compound  case  functional  remark  result
amorphous-phase Ga2O3  Ga atom (bonded to 5 O; 2.24 Å from the defect) at an O vacancy (charge +2; the missing O was bonded to 3 Ga; nearest metals Ga at 1.6 Å, Ga at 2.1 Å, Ga at 2.2 Å, Ga at 3.1 Å and Ga at 3.3 Å)  HSE06 on r2SCAN geometries  such values missed their lab check; a learned potential made the glass; includes a lasting rearrangement of the glass  ⁷¹Ga quadrupolar coupling constant C_Q 14.1 MHz
amorphous GaZnO_x (Ga/Zn = 2/1)  Ga atom (with a share of the trapped electrons; neighbours O at 1.86, 1.88 and 2.03 Å; nearest metal Ga at 2.72 Å; 1.51 Å from the defect) at an O vacancy (charge 0; the missing O was bonded to 2 Ga and 1 Zn; nearest metals Ga at 1.5 Å, Ga at 1.7 Å, Zn at 2.6 Å, Zn at 3.2 Å and Ga at 3.6 Å)  r2SCAN  such values missed their lab check; a learned potential made the glass  ⁷¹Ga quadrupolar coupling constant C_Q 19.7 MHz; EFG asymmetry parameter η 0.56